| formula | symmetry | system | method | remark | substitutional energy [eV] |
|---|---|---|---|---|---|
| CuCo₂Ge₂ | P2/c | nickel on the cobalt site (11-fold site), 1 out of 12 | MACE-MPA-0 (machine-learned potential) | - | -0.22 |
| zinc selenide (ZnSe) | P4₂/mnm | phosphorus on the selenium site, 1 out of 16 | r2SCAN+SOC | doubtful: it includes the strain energy of another functional's geometry | 2.17 |
| delafossite PtCoO₂ | - | nickel on the cobalt site, 1 out of 7 | HSE06 hybrid DFT | - | 0.42 |
| purple plague (AuAl₂) | - | lead on the gold site, 1 out of 16 | rev-vdW-DF2 | doubtful: it includes the strain energy of another functional's geometry | 2.31 |
| Ca₅MgGa₂ | Fmmm | strontium on the calcium site (14-fold site), 1 out of 20 | DFT (PBEsol) | - | 0.22 |
| Sc3SbSe2 | C2/c | Te substituting for Se (site 1 of 2), 1 in 12 | r2SCAN meta-GGA | - | 1.03 |
| Na₂InBiI₆ | R3 | arsenic on the bismuth site, 1 out of 4 | DFT (PBEsol) | - | 1.19 |
| Ca₂Pt₃Cu | R3̄m | manganese on the copper site, 1 out of 4 | r2SCAN meta-GGA | - | -0.46 |
| Zr₃AlC₂ MAX phase | - | titanium on the aluminum site, 1 out of 6 | HSE06 hybrid DFT | doubtful: it includes the strain energy of another functional's geometry | 2.02 |
| rock-salt SnSe | Fm-3m | Br substituting for Se, 1 in 16 | TM | doubtful: it includes the strain energy of another functional's geometry | 0.37 |
| In₂S₂Te | I4₁md | bromine on the sulfur site, 1 out of 12 | r2SCAN+D3(BJ)-ATM | doubtful: it includes the strain energy of another functional's geometry | 1.03 |
| Ti2NbMo3N6 | R3 | W substituting for Ti (site 1 of 2), 1 in 8 | WC | doubtful: it includes the strain energy of another functional's geometry | 2.66 |